Calculated properties

## YTiSn (space group P4/nmm)
r²SCAN results
average Bader charge of Y: 1.53 e
average Bader charge of Ti: 0.70 e
average Bader charge of Sn: -2.23 e

## orthorhombic Ta₂Ru₃Pd₃ (space group Pmmm)
r²SCAN results
average Bader charge of Ta: 1.49 e
average Bader charge of Ru: -0.42 e
average Bader charge of Pd: -0.58 e

## tetragonal SrEuSi₂N₄ (space group I4̄)
r²SCAN results
average Bader charge of Sr: 1.47 e
average Bader charge of Eu: 1.44 e
average Bader charge of Si: 3.14 e
average Bader charge of N: -2.30 e

## cubic UCo₄Sn (space group F4̄3m)
r²SCAN results
average Bader charge of U: 1.15 e
average Bader charge of Co: -0.28 e
average Bader charge of Sn: -0.01 e

## orthorhombic Sc₃Ni₄Si₄ (space group Immm)
r²SCAN results
average Bader charge of Sc: 1.57 e
average Bader charge of Ni: -0.59 e
average Bader charge of Si: -0.59 e

## monoclinic KNaPuSe₃ (space group P2₁/m)
r2SCAN+rVV10 results
average Bader charge of K: 0.79 e
average Bader charge of Na: 0.86 e
average Bader charge of Pu: 1.82 e
average Bader charge of Se: -1.16 e

## rhombohedral La₂Mg₂Al₁₅ (space group R3̄m)
r²SCAN results
average Bader charge of La: 1.30 e
average Bader charge of Mg: 1.52 e
average Bader charge of Al: -0.37 e

## LaMg3 (space group Fm-3m)
r²SCAN results
average Bader charge of La: 0.56 e
average Bader charge of Mg: -0.19 e

## monoclinic Cu₃Ga₂ (space group C2/m)
r²SCAN results
average Bader charge of Cu: -0.10 e
average Bader charge of Ga: 0.14 e

## tetragonal CaPd₅In₂ (space group I4/mmm)
r²SCAN results
average Bader charge of Ca: 1.36 e
average Bader charge of Pd: -0.54 e
average Bader charge of In: 0.67 e

## tetragonal ScZr₄Pd₅ (space group P4/mmm)
r²SCAN results
average Bader charge of Sc: 1.59 e
average Bader charge of Zr: 1.49 e
average Bader charge of Pd: -1.51 e

## K6OBr2Cl2 (space group C2/m)
r2SCAN+rVV10 results
average Bader charge of K: 0.82 e
average Bader charge of O: -1.52 e
average Bader charge of Br: -0.84 e
average Bader charge of Cl: -0.85 e

## orthorhombic SrNiAl₄ (space group Cmcm)
r²SCAN results
average Bader charge of Sr: 1.20 e
average Bader charge of Ni: -3.31 e
average Bader charge of Al: 0.53 e

## Cs6BaI8 (space group R-3)
r2SCAN+rVV10 results
average Bader charge of Cs: 0.82 e
average Bader charge of Ba: 1.49 e
average Bader charge of I: -0.80 e

## tetragonal MgZn₄Ga₄ (space group I4/mmm)
r²SCAN results
average Bader charge of Mg: 1.56 e
average Bader charge of Zn: -0.06 e
average Bader charge of Ga: -0.33 e

## tetragonal Mn₂Au (space group I4/mmm)
r²SCAN results
average Bader charge of Mn: 0.61 e
average Bader charge of Au: -1.23 e

## orthorhombic Cs₇SbH₂Br₂ (space group Imm2)
r2SCAN+rVV10 results
average Bader charge of Cs: 0.73 e
average Bader charge of Sb: -1.95 e
average Bader charge of H: -0.76 e
average Bader charge of Br: -0.83 e

## hexagonal Zr₂Sb (space group P6̄2m)
r²SCAN results
average Bader charge of Zr: 0.96 e
average Bader charge of Sb: -1.92 e

## triclinic Ag₂Sb₂S₅ (space group P1̄)
r²SCAN results
average Bader charge of Ag: 0.45 e
average Bader charge of Sb: 1.24 e
average Bader charge of S: -0.68 e

## orthorhombic CsK₂NpO₅ (space group Immm)
r²SCAN results
average Bader charge of Cs: 0.86 e
average Bader charge of K: 0.86 e
average Bader charge of Np: 2.88 e
average Bader charge of O: -1.09 e

## MgIrO4 (space group P21/c)
r²SCAN results
average Bader charge of Mg: 1.77 e
average Bader charge of Ir: 2.30 e
average Bader charge of O: -1.02 e

## tetragonal VPd₄Pt₄ (space group I4/mmm)
r²SCAN results
average Bader charge of V: 1.46 e
average Bader charge of Pd: -0.01 e
average Bader charge of Pt: -0.35 e

## trigonal K₂Al₂As₂O₇ (space group P3̄m1)
r²SCAN results
average Bader charge of K: 0.87 e
average Bader charge of Al: 2.57 e
average Bader charge of As: 1.76 e
average Bader charge of O: -1.49 e

## Zn2Ga2Sn (space group I4/mmm)
r²SCAN results
average Bader charge of Zn: -0.11 e
average Bader charge of Ga: -0.01 e
average Bader charge of Sn: 0.25 e